Calculated properties

r²SCAN gives Ba2BiInO6 (space group Fm-3m) a bulk modulus K of 132 GPa.